formula  system  method  remark  log10 of the uptake rate on Cu(111) over that on SiO2 (150 °C)  log10 of the uptake rate on Cu(111) over that on SiO2 (250 °C)
pair of bare Cu(111) and, as its reference, amorphous SiO2 with 4.1 OH/nm²  initial uptake of HfI4 after the inhibitor bis(dimethylamino)dimethylsilane (100 Pa; a full layer wherever it stays), p_precursor = 10 Pa  transition-state theory on rev-vdW-DF2//r2SCAN+rVV10 (no better than guessing on published processes)  this method missed its lab check on sticking probabilities; first steps on ideal surfaces, not a film's selectivity; one patch of a glass that a learned potential made; the reference surface relaxed to a lower form; the slab has a lower form; this approach missed its lab check on selectivity; uptake on Cu(111) may be too high; uptake on SiO2 may be too high  7.9  7.5